First-principles data

## amorphous SiO2 film surface with an areal OH density of 4.1/nm², reaction [C2H3O2]* + Hf(OiPr)4 → OiPr* + [C2H3O2]Hf(OiPr)3 (Hf(OiPr)4 = tetraisopropoxohafnium) at a full inhibitor layer of acetic acid (bound by AcOH + OH* → C2H3O2* + H2O; 3.4 per nm²), less one molecule per cell,, 10 Pa gas pressure, 1.45 nm² cell
transition-state theory on HSE06-D3(BJ)//r2SCAN+rVV10 results
remark: not checked against measurements; an unconfirmed saddle; one patch of a glass that a learned potential made; the slab has a lower form; with estimated vibrations
log10 of the rate constant of the reaction from the adsorbed state in s⁻¹ (250 °C): 4.0